Computed values

With r2SCAN-D4/SMD//B3LYP-D4, we obtain for the cleavage of the Si–O bond in Si(OH)₂F-OH by aqueous HF (3 additional explicit H₂O, etchant at 1 mol L⁻¹, associative reaction path) (remark: this method missed its lab check; the change with temperature is unreliable) a log10 of the Eyring rate per bond in s⁻¹ (80 °C, 1 mol/L of etchant) of 6.6. Calculations on the aqueous cleavage of the Si-O bond of SiF2-O in the ring SiF2O(SiH2O)3 (a cluster model of SiO2) by water (3 further explicit waters, in pure water, associative path) with r2SCAN-D4/SMD//B3LYP-D4 (remark: this method missed its lab check; the change with temperature is unreliable) yield a log10 of the Eyring rate per bond in s⁻¹ (80 °C, in pure water) of 5.7 and a log10 of the Eyring rate per bond in s⁻¹ (160 °C, in pure water) of 5.4. Calculations on the wet-etch step in which HF in water breaks the Si-O bond of the SiO₂ cluster model Si(OSiH₃)(OH)₂-OSiH₃ (4 additional explicit H₂O, etchant at 1 mol L⁻¹, associative reaction path) with PBE0-D3(BJ)/SMD//B3LYP-D4 (remark: this method missed its lab check; the change with temperature is unreliable) yield a log10 of the Eyring rate per bond in s⁻¹ (80 °C, 1 mol/L of etchant) of 1.9. With ωB97M-V/C-PCM//B3LYP-D4, we obtain for Si–N bond cleavage by OH⁻ at SiF₂-NH in the SiF₂NH(SiH₂NH)₂ ring (silicon nitride cluster model) in aqueous solution (3 additional explicit H₂O, etchant at 1 mol L⁻¹, associative reaction path) (remark: this method missed its lab check; the change with temperature is unreliable; ωB97M-V's Si-N barriers are far below those from measured etch rates) a log10 of the Eyring rate per bond in s⁻¹ (80 °C, 1 mol/L of etchant) of 3.7. With LC-ωPBE-D3(BJ)/SMD//B3LYP-D4, we obtain for the wet chemical oxidation of the Si-Ge bond in SiGe (cluster model SiH(GeH₃)₂-GeH₃) by aqueous H₂O₂ (one-step oxidation pathway at c_etchant = 1 M, model with 3 additional explicit H₂O) (remark: this method missed its lab check; the change with temperature is unreliable; ωB97M-V's barriers for Ge and SiGe are far above those from measured etch rates) a log10 of the Eyring rate per bond in s⁻¹ (80 °C, 1 mol/L of etchant) of -14.0. With PBE0-D3(BJ)/SMD//B3LYP-D4, we obtain for the combined attack of HF and H₃O⁺ on a TaO(OH)₂-OTaO(OH)₂ cluster representing Ta₂O₅ with Ta–O bond rupture in aqueous medium (1 M pre-complexed etchant, +3 explicit H2O, new metal-ligand bond forms first) (remark: this method missed its lab check; the change with temperature is unreliable; the metal has fewer neighbors than in many solids, so may react far more easily than its film; the metal may hold too few waters; ωB97M-V's barriers on metals are below measured ones; forms with a further bridge, which can be much lower, were left out) a log10 of the Eyring rate per bond in s⁻¹ (80 °C, 1 mol/L of preassociated etchant) of 3.1. Calculations on the breaking of the Si–Cl bond in SiCl₂(OH)-Cl by aqueous OH⁻ (3 additional explicit H₂O, etchant at 1 mol L⁻¹, associative reaction path) with DLPNO-CCSD(T)/CBS//B3LYP-D4 plus ωB97M-V/SMD solvation (remark: this method missed its lab check; the change with temperature is unreliable) yield a log10 of the Eyring rate per bond in s⁻¹ (80 °C, 1 mol/L of etchant) of 1.0. With r2SCAN-D4/SMD//B3LYP-D4, we obtain for the aqueous cleavage of the Si-Si bond of SiH(NH2)2-SiH3 (a cluster model of silicon-rich nitride) by HF2⁻ (3 additional explicit H₂O, etchant at 1 mol L⁻¹, associative reaction path) (remark: this method missed its lab check; the change with temperature is unreliable; probably overstates the barrier, as another protonated group would leave first) a log10 of the Eyring rate per bond in s⁻¹ (80 °C, 1 mol/L of etchant) of 4.3. With LC-ωPBE-D3(BJ)/SMD//B3LYP-D4, we obtain for the aqueous cleavage of the Al-O bond of Al(OH)2(H2O)-OAl(OH)2(H2O) (a cluster model of Al2O3) by NH3 (3 further explicit waters, etchant at 1 mol/L, a path on which the metal first binds the new group) (remark: this method missed its lab check; the change with temperature is unreliable; the metal has fewer neighbors than in many solids, so may react far more easily than its film; the metal may hold too few waters; ωB97M-V's barriers on metals are below measured ones; forms with a further bridge, which can be much lower, were left out) a log10 of the Eyring rate per bond in s⁻¹ (80 °C, 1 mol/L of etchant) of 5.1. With PBE0-D3(BJ)/SMD//B3LYP-D4, we obtain for the oxidation of the Ge–Ge bond in the Ge model cluster GeH(OH)₂-GeH₃ by aqueous H₂O₂ (reactants plus 3 explicit H2O, etchant conc. 1 M, multistep oxidative route) (remark: this method missed its lab check; the change with temperature is unreliable; a lower path may exist; ωB97M-V's barriers for Ge and SiGe are far above those from measured etch rates) a log10 of the Eyring rate per bond in s⁻¹ (80 °C, 1 mol/L of etchant) of -7.6. Calculations on the wet-etch step in which HCl in water breaks the Sn-O bond of the SnO₂ cluster model Sn(OH)₃-OSn(OH)₃ (1 M pre-complexed etchant, +3 explicit H2O, new metal-ligand bond forms first) with ωB97M-V/C-PCM//B3LYP-D4 (remark: this method missed its lab check; the change with temperature is unreliable; the metal has fewer neighbors than in many solids, so may react far more easily than its film; the metal may hold too few waters; ωB97M-V's barriers on metals are below measured ones; forms with a further bridge, which can be much lower, were left out) yield a log10 of the Eyring rate per bond in s⁻¹ (80 °C, 1 mol/L of preassociated etchant) of 6.4. With r2SCAN-D4/SMD//B3LYP-D4, we obtain for the aqueous cleavage of the Si-O bond of Si(SiH3)3-OH (a cluster model of silicon) by HF with H3O⁺ (with 3 extra waters treated explicitly, 1 mol L⁻¹ preassembled etchant, direct pathway involving no adduct) (remark: this method missed its lab check; the change with temperature is unreliable) a log10 of the Eyring rate per bond in s⁻¹ (80 °C, 1 mol/L of preassociated etchant) of 3.7. Calculations on the SiON wet-etch step in which OH⁻ cleaves the Si-N bond of the model cluster Si(NHSiH₃)(OSiH₃)(OH)-NHSiH₃ in water (3 additional explicit H₂O, etchant at 1 mol L⁻¹, associative reaction path) with LC-ωPBE-D3(BJ)/SMD//B3LYP-D4 (remark: this method missed its lab check; the change with temperature is unreliable; ωB97M-V's Si-N barriers are far below those from measured etch rates) yield a log10 of the Eyring rate per bond in s⁻¹ (80 °C, 1 mol/L of etchant) of 4.2. With DLPNO-CCSD(T)/CBS//B3LYP-D4 plus ωB97M-V/SMD solvation, we obtain for the aqueous cleavage of the Si-O bond of SiH2(OSiH3)-OSiH3 (a cluster model of hydrogen silsesquioxane) by acid hydrolysis with H3O⁺ (3 additional explicit H₂O, etchant at 1 mol L⁻¹, associative reaction path) (remark: this method missed its lab check; the change with temperature is unreliable; probably too high, as the hydronium must stay beside the bond) a log10 of the Eyring rate per bond in s⁻¹ (80 °C, 1 mol/L of etchant) of -1.9 and a log10 of the Eyring rate per bond in s⁻¹ (160 °C, 1 mol/L of etchant) of -1.0. Calculations on the aqueous cleavage of the Si-O bond of Si(CH3)3-OSiH3 (a cluster model of a low-k organosilicate) by water (helped by NH4⁺) (with 3 extra water molecules treated explicitly, 1 mol L⁻¹ etchant, direct pathway involving no adduct) with PBE0-D3(BJ)/SMD//B3LYP-D4 (remark: this method missed its lab check; the change with temperature is unreliable) yield a log10 of the Eyring rate per bond in s⁻¹ (80 °C, 1 mol/L of etchant) of -6.5. With r2SCAN-D4/SMD//B3LYP-D4, we obtain for the aqueous cleavage of the Ti-N bond of Ti(OH)3-NH2 (a cluster model of the oxidised surface of a nitride of Ti) by H3PO4 (3 further explicit waters, etchant at 1 mol/L, a path on which the metal first binds the new group) (remark: this method missed its lab check; the change with temperature is unreliable; the metal has fewer neighbors than in many solids, so may react far more easily than its film; the metal may hold too few waters; ωB97M-V's barriers on metals are below measured ones) a log10 of the Eyring rate per bond in s⁻¹ (80 °C, 1 mol/L of etchant) of 7.4 and a log10 of the Eyring rate per bond in s⁻¹ (160 °C, 1 mol/L of etchant) of 8.7. With r2SCAN-D4/SMD//B3LYP-D4, we obtain for the aqueous cleavage of the Si-O bond of Si(OSiH3)2(SiH3)-OSiH3 (a cluster model of silicon's native oxide) by water (associative route in pure H₂O, 3 explicit waters in addition to the reactants) (remark: this method missed its lab check; the change with temperature is unreliable) a log10 of the Eyring rate per bond in s⁻¹ (80 °C, in pure water) of -1.0 and a log10 of the Eyring rate per bond in s⁻¹ (160 °C, in pure water) of -0.4. Calculations on the aqueous-phase attack of the HF₂⁻ ion that cleaves the Si–N bond of Si(NH₂)F₂-NH₂ (a cluster representing silicon nitride) (3 additional explicit H₂O, etchant at 1 mol L⁻¹, associative reaction path) with DLPNO-CCSD(T)/CBS//B3LYP-D4 plus ωB97M-V/SMD solvation (remark: this method missed its lab check; the change with temperature is unreliable; ωB97M-V's Si-N barriers are far below those from measured etch rates) yield a log10 of the Eyring rate per bond in s⁻¹ (80 °C, 1 mol/L of etchant) of 5.1. Calculations on Si-N bond breaking by acid hydrolysis (H₃O⁺ in water, Si3N4 cluster model SiF₃-N(SiH₃)₂) (3 additional explicit H₂O, etchant at 1 mol L⁻¹, associative reaction path) with LC-ωPBE-D3(BJ)/SMD//B3LYP-D4 (remark: this method missed its lab check; the change with temperature is unreliable; ωB97M-V's Si-N barriers are far below those from measured etch rates) yield a log10 of the Eyring rate per bond in s⁻¹ (80 °C, 1 mol/L of etchant) of 1.3 and a log10 of the Eyring rate per bond in s⁻¹ (160 °C, 1 mol/L of etchant) of 1.2. With LC-ωPBE-D3(BJ)/SMD//B3LYP-D4, we obtain for the breaking of the Si–H bond in SiHF₂-H by aqueous HF₂⁻ (3 additional explicit H₂O, etchant at 1 mol L⁻¹, associative reaction path) (remark: this method missed its lab check; the change with temperature is unreliable) a log10 of the Eyring rate per bond in s⁻¹ (80 °C, 1 mol/L of etchant) of 5.6. Calculations on Ge–Ge bond scission by H₂F₃⁻ in water for the germanium model cluster GeH₂(GeH₃)–GeH₃ (with 3 extra water molecules treated explicitly, 1 mol L⁻¹ etchant, direct pathway involving no adduct) with LC-ωPBE-D3(BJ)/SMD//B3LYP-D4 (remark: this method missed its lab check; the change with temperature is unreliable; ωB97M-V's barriers for Ge and SiGe are far above those from measured etch rates) yield a log10 of the Eyring rate per bond in s⁻¹ (80 °C, 1 mol/L of etchant) of -12.6. Calculations on H₂SO₄-assisted hydrolysis of the Si–N bond in the silicon nitride cluster model Si(NHSiH₃)₂F-NHSiH₃ in aqueous solution (microsolvated by 3 additional H2O, c(preassociated etchant) = 1 mol/L, associative path) with LC-ωPBE-D3(BJ)/SMD//B3LYP-D4 (remark: this method missed its lab check; the change with temperature is unreliable; ωB97M-V's Si-N barriers are far below those from measured etch rates) yield a log10 of the Eyring rate per bond in s⁻¹ (80 °C, 1 mol/L of preassociated etchant) of 2.4 and a log10 of the Eyring rate per bond in s⁻¹ (160 °C, 1 mol/L of preassociated etchant) of 4.1. Calculations on the wet-etch reaction in which liquid water breaks the Si-Si bond of silicon modeled as a SiF₃-SiH₃ cluster (associative route in pure H₂O, 3 explicit waters in addition to the reactants) with LC-ωPBE-D3(BJ)/SMD//B3LYP-D4 (remark: this method missed its lab check; the change with temperature is unreliable) yield a log10 of the Eyring rate per bond in s⁻¹ (80 °C, in pure water) of -5.1 and a log10 of the Eyring rate per bond in s⁻¹ (160 °C, in pure water) of -3.3. With ωB97M-V/C-PCM//B3LYP-D4, we obtain for the aqueous cleavage of the Si-O bond of SiF3-OSi(OH)3 (a cluster model of SiO2) by HF with H3O⁺ (3 further explicit waters, etchant at 1 mol/L, its parts already together, associative path) (remark: this method missed its lab check; the change with temperature is unreliable) a log10 of the Eyring rate per bond in s⁻¹ (80 °C, 1 mol/L of preassociated etchant) of 2.5. Calculations on the wet-etch step in which HCl in water breaks the Ga-Sb bond of the GaSb cluster model GaCl₂(H₂O)-SbH₂ (1 M pre-complexed etchant, +3 explicit H2O, new metal-ligand bond forms first) with ωB97M-V/C-PCM//B3LYP-D4 (remark: this method missed its lab check; the change with temperature is unreliable; the metal has fewer neighbors than in many solids, so may react far more easily than its film; the metal may hold too few waters; ωB97M-V's barriers on metals are below measured ones) yield a log10 of the Eyring rate per bond in s⁻¹ (80 °C, 1 mol/L of preassociated etchant) of 0.7. Calculations on the aqueous cleavage of the Ge-Si bond of Ge(OH)3-SiH3 (a cluster model of SiGe) by HF (3 further explicit waters, etchant at 1 mol/L, associative path) with ωB97M-V/C-PCM//B3LYP-D4 (remark: this method missed its lab check; the change with temperature is unreliable; ωB97M-V's barriers for Ge and SiGe are far above those from measured etch rates) yield a log10 of the Eyring rate per bond in s⁻¹ (80 °C, 1 mol/L of etchant) of -15.7. Calculations on the aqueous cleavage of the Sn-O bond of Sn(CH3)(OH)2-OSn(OH)2CH3 (a cluster model of a tin-oxo resist) by acid hydrolysis with H3O⁺ (hydrolysis in 1 M etchant with 3 extra explicit solvent waters) with LC-ωPBE-D3(BJ)/SMD//B3LYP-D4 (remark: this method missed its lab check; the change with temperature is unreliable; rough, as its top isn't a saddle; the metal has fewer neighbors than in many solids, so may react far more easily than its film; the metal may hold too few waters; ωB97M-V's barriers on metals are below measured ones; forms with a further bridge, which can be much lower, were left out) yield a log10 of the Eyring rate per bond in s⁻¹ (80 °C, 1 mol/L of etchant) of 11.0 and a log10 of the Eyring rate per bond in s⁻¹ (160 °C, 1 mol/L of etchant) of 10.7. Calculations on the aqueous cleavage of the Nb-N bond of NbO(OH)2-NHNbO(OH)2 (a cluster model of the oxidised surface of a nitride of Nb) by HF with H3O⁺ (3 further explicit waters, etchant at 1 mol/L, its parts already together, a path on which the metal first binds the new group) with ωB97M-V/C-PCM//B3LYP-D4 (remark: this method missed its lab check; the change with temperature is unreliable; the metal has fewer neighbors than in many solids, so may react far more easily than its film; the metal may hold too few waters; ωB97M-V's barriers on metals are below measured ones; forms with a further bridge, which can be much lower, were left out) yield a log10 of the Eyring rate per bond in s⁻¹ (80 °C, 1 mol/L of preassociated etchant) of 5.0. Calculations on the wet-etch step in which HF in water breaks the In-P bond of the InP cluster model In(OH)₂(H₂O)-PH₂ (3 additional explicit water molecules, 1 M etchant, pathway in which the metal first binds the incoming group) with ωB97M-V/C-PCM//B3LYP-D4 (remark: this method missed its lab check; the change with temperature is unreliable; the metal has fewer neighbors than in many solids, so may react far more easily than its film; the metal may hold too few waters; ωB97M-V's barriers on metals are below measured ones) yield a log10 of the Eyring rate per bond in s⁻¹ (80 °C, 1 mol/L of etchant) of -0.8. Calculations on aqueous-phase hydrolysis by H2O of the Si–N bond of the SiO_xN_y model cluster Si(OSiH₃)₂(OH)-NHSiH₃ (associative route in pure H₂O, 3 explicit waters in addition to the reactants) with r2SCAN-D4/SMD//B3LYP-D4 (remark: this method missed its lab check; the change with temperature is unreliable; ωB97M-V's Si-N barriers are far below those from measured etch rates) yield a log10 of the Eyring rate per bond in s⁻¹ (80 °C, in pure water) of 1.1 and a log10 of the Eyring rate per bond in s⁻¹ (160 °C, in pure water) of 1.4. Calculations on the aqueous cleavage of the Sn-O bond of Sn(OH)3-OZn(OH)(H2O)2 (a cluster model of an oxide of In, Ga, Zn or Sn, such as IGZO or ITO) by F⁻ (3 further explicit waters, etchant at 1 mol/L, a path on which the metal first binds the new group) with r2SCAN-D4/SMD//B3LYP-D4 (remark: this method missed its lab check; the change with temperature is unreliable; the metal has fewer neighbors than in many solids, so may react far more easily than its film; the metal may hold too few waters; ωB97M-V's barriers on metals are below measured ones; forms with a further bridge, which can be much lower, were left out) yield a log10 of the Eyring rate per bond in s⁻¹ (80 °C, 1 mol/L of etchant) of 4.6. With PBE0-D3(BJ)/SMD//B3LYP-D4, we obtain for the aqueous-phase oxidation of SiH₂(OH)-GeH₃ (a cluster representing SiGe) at the Si-Ge bond by the HO₂⁻ ion (reactants plus 3 explicit H2O, etchant conc. 1 M, multistep oxidative route) (remark: this method missed its lab check; the change with temperature is unreliable; ωB97M-V's barriers for Ge and SiGe are far above those from measured etch rates) a log10 of the Eyring rate per bond in s⁻¹ (80 °C, 1 mol/L of etchant) of 6.6.